Computed values

- CeIrIn (P-62m): DFT (r2SCAN) electric field gradient Vzz at In 3.36 ×10²¹ V/m², EFG asymmetry parameter η at the In site 0.02, magnitude of CQ(In) 62.8 MHz, highest nuclear quadrupole resonance frequency of indium 10.5 MHz
- Fe1 Mn6 Pt1 (P4/mmm, no. 123): r2SCAN+SOC magnetocrystalline anisotropy constant 1.06 MJ/m³, magnetocrystalline anisotropy (MCA) 0.11 meV per magnetic atom, magnetocrystalline anisotropy field μ₀H_A 2.6 T, κ (magnetic hardness) 1.13, theoretical (BH)_max 209 kJ/m³
- Co4 Ta1 Ti3 (R-3m, no. 166): r2SCAN+SOC orbital moment of Ta for c-axis magnetisation -0.052 Bohr magnetons, m_orb(Ta) for M ∥ a -0.050 Bohr magnetons
- Au2 Cl1 Cs6 H3 (C2/m, no. 12), 197Au Mössbauer effect: r2SCAN+rVV10 ΔEQ(Au) 2.21 mm/s, electric field gradient Vzz at Au 20.3 ×10²¹ V/m², EFG asymmetry parameter η at the Au site 0.41